Calculations on Hg2Mn2S3Se [R3m, No. 160] with DFT-PBE (remark: not the ground state) yield an energy of formation of -0.32 eV/atom.
Calculations on Al2GaN4Y [P-42m, No. 111] with DFT (LDA) yield an energy of formation of -1.37 eV/atom.
With DFT-PBEsol, we obtain for CNTaW [P4/mmm, No. 123] an energy of formation of -0.36 eV/atom.
Calculations on Li2O6TaV [P4/m, No. 83] with DFT-PBE yield an energy of formation of -2.38 eV/atom.
With PET-OMAD-S+D3(BJ) (machine-learned potential), we obtain for 18H-silicon carbide an energy of formation of -0.31 eV/atom. In the lab, SiC (cubic, beta, F-43m) shows a formation enthalpy of -65.3 kJ/mol (298.15 K).
Calculations on HfSe4Ta [P-6m2, No. 187] with vdW-DF-cx yield an energy of formation of -0.98 eV/atom.
With DFT-PBE, we obtain for AgMo3 [Pm-3n, No. 223] an energy of formation of 0.38 eV/atom.
Calculations on AuGaTe2 [R-3m, No. 166] with DFT-PBE yield an energy of formation of -0.14 eV/atom.
Calculations on mercurous molybdate [I4/mmm, No. 139] with DFT-PBE yield an energy of formation of -0.95 eV/atom.
Calculations on B4Co8Ni5 [Cmmm, No. 65] with DFT-PBE yield an energy of formation of -0.07 eV/atom.
Calculations on HgS2Te2Zn3 [P3m1, No. 156] with PET-OMAD-S (machine-learned potential) yield an energy of formation of -0.40 eV/atom.
With DFT-PBEsol, we obtain for O8PbSiSn2 [C2, No. 5] (remark: doubtful: it includes the strain energy of another functional's geometry) an energy of formation of -1.62 eV/atom.